Calculated properties

Within r²SCAN, LiPN2 (I-42d) is found to have a shear modulus of 107.3 GPa and a Young modulus of 258 GPa.
Within r²SCAN, Ba3Ir2O9 (R-3c) is found to have a shear modulus of 32 GPa and a Young modulus of 85 GPa.
Sr3Y4O9 (R3) was studied in r²SCAN+rVV10, where its shear modulus equals 51 GPa and its Young modulus equals 134 GPa.
Within r²SCAN, cubic Cr5GaSe8 (No. 216) is found to have a shear modulus of 32 GPa and a Young modulus of 84 GPa.
Within r²SCAN+U, Li4Mo3O8 (C2) is found to have a shear modulus of 29 GPa and a Young modulus of 78 GPa.
Within r²SCAN+rVV10, orthorhombic Ag3Dy2CsTe5 (No. 63) is found to have a shear modulus of 20 GPa and a Young modulus of 51 GPa.
Y3ZnIn2 (P4/mmm) was studied in PBEsol, where its shear modulus equals 36 GPa and its Young modulus equals 92 GPa.
orthorhombic RuZnO4 (No. 65) was studied in r²SCAN, where its shear modulus equals 70 GPa and its Young modulus equals 186 GPa.
Within r²SCAN+U, triclinic V3CrO6 (No. 1) is found to have a shear modulus of 99 GPa and a Young modulus of 260 GPa.
orthorhombic MnLaSi2 (No. 63) was studied in PBEsol, where its shear modulus equals 76 GPa and its Young modulus equals 188 GPa.
Within PBEsol, spinel Ti2CuS4 (No. 227) is found to have a shear modulus of 37 GPa and a Young modulus of 100 GPa.
La2Co2Ag (Cmmm) was studied in r²SCAN, where its shear modulus equals 20 GPa and its Young modulus equals 54 GPa.